Task: estimate the PBE0@PBE result for the (11-20) facet of CdBeSeTe (P3m1, #156) (10.4 Å thick film).
Answer: E_vac − E_VBM 6.39 eV

Q: What does PBEsol give for the (11-20) facet of rhombohedral BiAlO3 (8.1 Å thick film)?
A: The E_vac − E_VBM is 5.25 eV.

Q: What does r²SCAN+D3(BJ) give for a two-dimensional structure of Sb2Se2Te (R3m, #160) (2L) (remark: doubtful)?
A: The E_vac − E_VBM is 5.59 eV.

Task: estimate the LDA result for the (11-20) facet of PbSnSSe (R3m, #160) (6.4 Å thick film).
Answer: E_vac − E_VBM 4.60 eV

Task: estimate the HSE06 result for a two-dimensional structure of GeSb2SeTe3 (R3m, #160) (1 ML) (remark: doubtful).
Answer: E_vac − E_VBM 4.98 eV

Q: What does HSE06 give for the (001) facet of Cs2CdF4 (I4/mmm, #139) (7.4 Å thick film)?
A: The E_vac − E_VBM is 6.81 eV.

Q: What does r²SCAN+rVV10 give for a two-dimensional structure of vanadium(III) oxychloride (VOCl) (Pmmn, #59) (1 ML)?
A: The E_vac − E_VBM is 5.63 eV.

Q: What does optB88-vdW give for the (10-10) surface of AlInO3 (P63/mmc) (5.6 Å film)?
A: The E_vac − E_VBM is 6.35 eV.